DFT results

PBEsol ΔSCF on r2SCAN+rVV10 geometries predicts that a surface O atom (bonded to H and Si, and to Zr of the adsorbate; 0.2 Å above the adsorbate-free surface's top heavy atom) beside intact adsorbed ZrBr4 on α-cristobalite SiO2(101) with 4.9 single silanols per nm² (coverage 0.61 per nm²) (remark: its lab check passed, but had no case like this) has an O 1s core-level binding energy (CLBE, from the surface's pre-adsorption vacuum level, aligned to one measured peak) of 539.70 eV and a ΔE_B(O 1s) relative to the substrate line of 1.76 eV.
PBEsol ΔSCF on r2SCAN+rVV10 geometries predicts that an O atom (in CH3O3S; bonded to S; accepting 2 H bonds from O; one of 2 alike) of the adsorbed product of the step OH* + MeSO3H → O3SMe* + H2O on hydroxylated α-Al₂O₃(0001) (15.3 bridging OH/nm²) (adsorption density 0.73 nm⁻²) (remark: its lab check passed, but had no case like this; the product may have lower forms) has an O 1s core-level binding energy (CLBE, from the surface's pre-adsorption vacuum level, aligned to one measured peak) of 536.32 eV and a ΔE_B(O 1s) relative to the substrate line of 1.98 eV.
HSE06 ΔSCF on r2SCAN+rVV10 geometries gives a surface O atom (bonded to H and Hf, and to C of the adsorbate; donating an H bond to O; 0.4 Å below the adsorbate-free surface's top heavy atom) beside intact adsorbed MeCHO on amorphous HfO₂ surface with OH at an areal density of 6.7 nm⁻² (adsorption density 0.84 nm⁻²) (remark: its lab check passed, but had no case like this; one small patch, and a learned potential made the glass; a bond of the surface opens) an O 1s core-level binding energy (CLBE, from the surface's pre-adsorption vacuum level, aligned to one measured peak) of 537.53 eV and a ΔE_B(O 1s) relative to the substrate line of 3.18 eV.
r2SCAN ΔSCF on r2SCAN+rVV10 geometries predicts that an O atom (bonded to H and C, and to Zr of the surface; donating an H bond to O) of intact adsorbed MeOH on hydroxylated (1̄11) face of monoclinic-phase ZrO₂ bearing 4.5 bridging OH groups per square nanometer (adsorption density 0.75 nm⁻²) (remark: its lab check passed, but had no case like this; a bond of the surface opens) has an O 1s core-level binding energy (CLBE, from the surface's pre-adsorption vacuum level, aligned to one measured peak) of 537.35 eV, a ΔE_B(O 1s) relative to the substrate line of 2.69 eV, an O 1s core-level shift excluding final-state screening, relative to the same line of the substrate of 1.35 eV and an O 1s XPS shift due to final-state effects, measured from the substrate's own peak of 1.34 eV.